{"compound": "Ba3Co2RuO9", "space_group": "Cm", "method": "r2SCAN+U", "hole eff. mass (2° from c) [m_0]": 20, "hole mass along the b-axis [m_0]": 37, "hole effective mass at 2 degrees from the direction perpendicular to the bc plane [m_0]": 42}
{"compound": "Na₂LiAuSe₂", "space_group": "Ibam", "method": "r2SCAN", "hole effective mass along the a axis [m_0]": 0.97, "hole mass along the b-axis [m_0]": 2.3, "mh* along c [m_0]": 3.5}
{"compound": "Mn(HSO₄)₂·H₂O", "space_group": "P2₁/c", "method": "r2SCAN+U+rVV10", "hole mass along the b-axis [m_0]": 2.8}
{"compound": "C11H9F2NO3", "space_group": "P21", "method": "r2SCAN+rVV10", "hole mass along the b-axis [m_0]": 13, "hole effective mass at 3 degrees from the direction perpendicular to the bc plane [m_0]": 41, "hole eff. mass (3° from c) [m_0]": 48}
{"compound": "KB₃SeO₇", "space_group": "P2₁/c", "method": "r2SCAN", "effective mass of holes in a direction inclined at 23° to [101] [m_0]": 4.2, "effective mass of holes in a direction inclined at 11° to [101̄] [m_0]": 13}
{"compound": "C5H7ClNO4PZn", "space_group": "P21/c", "method": "r2SCAN+rVV10", "hole mass along the b-axis [m_0]": 6.1, "hole effective mass along the a axis [m_0]": 6.5}
{"compound": "BiMgPuO6", "space_group": "P-31c", "method": "r2SCAN", "ab-plane hole mass [m_0]": 4.2, "mh* along c [m_0]": 1.0}
{"compound": "KLiGa₂H₈", "space_group": "R3̄", "method": "r2SCAN", "ab-plane hole mass [m_0]": 1.8, "mh* along c [m_0]": 1.3}
{"compound": "(NH₄)₂MnF₆", "space_group": "P6₃mc", "method": "r2SCAN+U+rVV10", "ab-plane hole mass [m_0]": 27, "mh* along c [m_0]": 44}
{"compound": "Li₃Sc₃TiS₈", "space_group": "R3̄m", "method": "r2SCAN", "ab-plane hole mass [m_0]": 0.45, "mh* along c [m_0]": 3.7}
{"compound": "TlHgUCl6", "space_group": "P-31c", "method": "r2SCAN+rVV10", "ab-plane hole mass [m_0]": 11, "mh* along c [m_0]": 2.0}
{"compound": "La₂GeS₅", "space_group": "P2₁/c", "method": "r2SCAN+rVV10", "mh at 7° to the (001) plane normal [m_0]": 0.78, "hole mass along the b-axis [m_0]": 2.7, "hole effective mass mh* at 7° from [100] [m_0]": 7.3}